Calculated properties

HfCuRhIn (space group F-43m) by HISS -> computed band gap 0.00 eV
VCu$_{2}$ (space group Cmcm), in the VAu$_{2}$ lattice by WC -> computed band gap 0.00 eV
LiCuAl2O4 (space group R-3m), 1 + 1 superlattice by DD-RSH-CAM -> computed band gap 4.68 eV
Ti$_{6}$InSi (space group P-6m2) by PBEsol -> computed band gap 0.00 eV
MgCd3O4 (space group I4/mmm) by HSE06 -> computed band gap 1.26 eV
W$_{3}$MoS$_{7}$O (space group Pm) by LDA -> computed band gap 0.69 eV
ZnAu₂GeS₄ (space group I-4, #82) by HSE06 -> computed band gap 0.99 eV
ordered Cs$_{0.8}$K$_{0.2}$Cl$_{0.2}$I$_{0.8}$ (space group Immm) by HSE06 -> computed band gap 4.85 eV